Sn on Hf's site next to Y on Hf's site in monoclinic HfO2 (P21/c) (charge 0, spin 1/2, about C1 symmetry, nucleus: O with 3 Hf at 2.04 to 2.13 Å, 2.77 Å from the atom with the most spin) was studied in DD-PBE0 on HSE06 geometries, where its isotropic hyperfine parameter a for ¹⁷O equals -3.53 MHz, its A_dip(¹⁷O) (A∥ = A_iso + 2A_dip) equals -4.20 MHz, its ¹⁷O quadrupolar coupling constant CQ equals 0.76 MHz and its Voronoi atomic spin population ρ equals 0.023 electrons.